compound; space group; system; method; result
Zn₄B₆O₁₃; I4̄3m, No. 217; Ga_Zn, 1 out of 8; r2SCAN meta-GGA; "cell parameter a 7.481 angstrom; average distance from the dopant site to its 4 nearest neighbors 2.038 angstrom; ΔV/V (per-atom volumes) 0.742 %"
monoclinic ZnAs₂; -; Ag_Zn (site 1 of 2), 1 out of 16; r2SCAN meta-GGA; "cell parameter a 9.347 angstrom; b 7.735 angstrom; unit-cell parameter c 7.943 angstrom; average distance from the dopant site to its 4 nearest neighbors 2.512 angstrom; ΔV/V (per-atom volumes) 0.559 %"
Mg₂CuGaSe₄; I4̄2m, No. 121; I_Se, 1 out of 20; r2SCAN meta-GGA; "cell parameter a 5.824 angstrom; unit-cell parameter c 11.60 angstrom; average distance from the dopant site to its 4 nearest neighbors 2.846 angstrom; ΔV/V (per-atom volumes) 2.420 %"
HgPtCl₆; C2/m, No. 12; -; HSE06+D3; "cell parameter a 6.441 angstrom; b 10.66 angstrom; unit-cell parameter c 6.360 angstrom; volumetric mass density 4.920 g/cc; mean nearest-neighbour distance 2.349 angstrom; β (conventional cell) 109.9 degrees"
hexagonal Mn3Sn; P63/mmc; Zn substituting for Sn, 1 in 6; r2SCAN meta-GGA; "cell parameter a 5.729 angstrom; unit-cell parameter c 4.594 angstrom; average distance from the dopant site to its 12 nearest neighbors 2.812 angstrom; ΔV/V (per-atom volumes) -1.446 %"
In₃AlP₄; R3̄m, No. 166; -; r2SCAN meta-GGA; "cell parameter a 3.806 angstrom; unit-cell parameter c 37.41 angstrom; volumetric mass density 5.257 g/cc; mean nearest-neighbour distance 2.667 angstrom; shortest interatomic contact 2.573 angstrom"
Na2ZnGeO4; Pc; S substituting for O (site 1 of 4), 1 in 16; HSE06 hybrid DFT; "cell parameter a 5.482 angstrom; b 5.592 angstrom; unit-cell parameter c 8.997 angstrom; average distance from the dopant site to its 2 nearest neighbors 2.229 angstrom; ΔV/V (per-atom volumes) 3.514 %"
Rb₃WO₃F₃; R3, No. 146; As_O, 1 out of 9; DFT (PBEsol); "cell parameter a 6.547 angstrom; unit-cell parameter c 16.37 angstrom; average nearest-neighbor distance at the doped site 2.466 angstrom; ΔV/V (per-atom volumes) 6.210 %"
FeCoNiGa; I4̄m2, No. 119; -; DFT (PBEsol); "cell parameter a 3.697 angstrom; unit-cell parameter c 6.576 angstrom"
BaSrGeO₄; P2₁/m, No. 11; -; r2SCAN meta-GGA; "cell parameter a 5.834 angstrom; b 5.938 angstrom; unit-cell parameter c 7.263 angstrom; β (conventional cell) 109.0 degrees"
LiSrBi; P4/nmm; -; HSE06 hybrid DFT; "cell parameter a 4.825 angstrom; unit-cell parameter c 7.541 angstrom; volumetric mass density 5.741 g/cc; mean nearest-neighbour distance 3.096 angstrom; mean nearest-neighbour (NN) distance of bismuth for a coordination number of 4 2.940 angstrom"
Hf₂Sn₂S₅Se₃; Pm, No. 6; -; r2SCAN+D3(BJ); "cell parameter a 6.394 angstrom; b 3.696 angstrom; unit-cell parameter c 12.24 angstrom; β (conventional cell) 90.56 degrees"